{"compound": "InSn2Te3", "space_group": "P-3m1", "system": "(11-20) surface plane, 8.8 Å thick film", "method": "GGA-PBEsol", "E_surf [J/m^2]": 0.32}